Simulation summary

crystal	space group	method	V/N [Å³ per atom]
orthorhombic Hf₃TiO₈	Pmm2, No. 25	SevenNet-0 (machine-learned potential)	12.2